First-principles data

Q: What does HSE06 (relaxed in HSE06) give for oxygen vacancy in amorphous In–Ga–Zn–O (In:Ga:Zn = 1:3:6) (31 sampled sites that can trap electrons, Fermi level at the conduction band minimum) (remark: a learned potential made the glass; not checked against measurements)?
A: The fraction of sites for which q = 0 is the stable charge state is 68 % and the fraction of sites for which q = +2 is the stable charge state is 32 %.

Task: estimate the DD-PBE0 result for an O vacancy holding two H in amorphous In-Ga-Zn oxide (In:Ga:Zn = 1:2:1) (8 sampled sites that can trap electrons, Fermi level at the conduction band minimum) (remark: a learned potential made the glass; not checked against measurements).
Answer: fraction of sites for which q = 0 is the stable charge state 50 % and fraction of sites for which q = +2 is the stable charge state 50 %

Q: What does HSE06 (relaxed in HSE06) give for oxygen vacancy in amorphous In–Ga–Zn–O (In:Ga:Zn = 1:1:2) (30 sampled sites that can trap electrons, Fermi level at the conduction band minimum) (remark: a learned potential made the glass; not checked against measurements)?
A: The fraction of sites for which q = 0 is the stable charge state is 63 % and the fraction of sites for which q = +2 is the stable charge state is 37 %.

Task: estimate the DD-PBE0 result for O-vacancy defect in low-density a-InGaZnO<sub>4</sub> (5.24 g cm⁻³) (32 sampled sites that can trap electrons, Fermi level at the conduction band minimum) (remark: a learned potential made the glass; not checked against measurements).
Answer: fraction of sites for which q = 0 is the stable charge state 100 %

Task: estimate the HSE06 (relaxed in HSE06) result for an O vacancy with two H inside, in amorphous GaZnO (cation ratio Ga:Zn = 1:1) (8 sampled sites that can trap electrons, Fermi level at the conduction band minimum) (remark: a learned potential made the glass; not checked against measurements).
Answer: fraction of sites for which q = 0 is the stable charge state 62 % and fraction of sites for which q = +2 is the stable charge state 38 %